aqueous-phase reaction of Ge(OH)₃-OH with F⁻ that breaks the Ge–O bond, microsolvated by 3 extra waters, 1 mol/L etchant, associative route, not the most favorable path found; LC-ωPBE-D3(BJ)/SMD//B3LYP-D4 (remark: this method missed its lab check); activation free energy at 25 °C (largest rise from the reactants or any earlier minimum) 80.3 kJ/mol
the aqueous cleavage of the Si-O bond of Si(OSiH3)3-OH (a cluster model of SiO2) by HF, 3 further explicit waters, etchant at 1 mol/L, associative path; PBE0-D3(BJ)/SMD//B3LYP-D4 (remark: this method missed its lab check); activation free energy at 25 °C (largest rise from the reactants or any earlier minimum) 63.7 kJ/mol; log10(k_Eyring/s⁻¹) per bond at 25 °C with 1 mol/L etchant 1.6